According to DD-RSH-CAM, the point defect Ir<sub>Zn</sub> in IGZO (R3m) (remark: further charges may be stable) has an emission FWHM at 300 K for electron capture in charge state +3 of 0.78 eV.
At the r²SCAN with HSE06 band edges level, the point defect Mg<sub>Y</sub> in yttrium aluminium monoclinic (Y<sub>4</sub>Al<sub>2</sub>O<sub>9</sub>) (site 4e at 0.34 0.13 0.94) (remark: further charges may be stable) shows an emission FWHM at 300 K for electron capture in charge state 0 of 0.73 eV.
According to r²SCAN with HSE06 band edges, the point defect Ca<sub>i</sub> in B<sub>4</sub>CaS<sub>7</sub> (Pmn2<sub>1</sub>) has a full width at half maximum of the emission band at 300 K for hole capture at charge +1 of 0.27 eV.
At the r²SCAN with HSE06 band edges level, the point defect H<sub>i</sub> in zinc(II) sulfide (P3m1) shows a full width at half maximum of the emission band at 300 K for hole capture at charge -1 of 0.48 eV.
According to r²SCAN with HSE06 band edges, the point defect C<sub>N</sub> in AlInN<sub>2</sub> (I-42d) has a full width at half maximum of the emission band at 300 K for hole capture at charge -1 of 0.40 eV.
According to DFT-HSE06, the point defect V<sub>O</sub> in yttrium aluminum garnet (Y<sub>3</sub>Al<sub>5</sub>O<sub>12</sub>) (remark: further charges may be stable) has a full width at half maximum of the emission band at 300 K for hole capture at charge +1 of 0.83 eV.
At the DFT-HSE06 level, the point defect Cl<sub>Se</sub> in AsGeSe (Pnna) shows a full width at half maximum of the emission band at 300 K for hole capture at charge 0 of 0.43 eV.
At the r²SCAN with HSE06 band edges level, Sn on Sr's site in Sr2SnO4 (Cmce) (remark: further charges may be stable) shows an emission FWHM at 300 K for electron capture in charge state +1 of 0.67 eV.
According to r²SCAN with HSE06 band edges, N on Se's site in ZnGa2Se4 (P-42m) (remark: further charges may be stable) has an emission FWHM at 300 K for electron capture in charge state 0 of 0.36 eV.
At the r²SCAN with HSE06 band edges level, the point defect Mg<sub>In</sub> in AlInO<sub>4</sub>Zn (Cmcm) (remark: further charges may be stable) shows an emission FWHM at 300 K for electron capture in charge state 0 of 0.68 eV.
According to r²SCAN+rVV10 with HSE06 band edges, the point defect V<sub>H</sub> in dilithium naphthalenedicarboxylate (P2<sub>1</sub>/c) (site 4e at 0.5 0.05 0.17) (remark: further charges may be stable) has an emission FWHM at 300 K for electron capture in charge state +1 of 0.43 eV.
According to r²SCAN with HSE06 band edges, the point defect As<sub>In</sub> in Al<sub>3</sub>As<sub>4</sub>In (P-43m) has an emission FWHM at 300 K for electron capture in charge state +1 of 0.23 eV.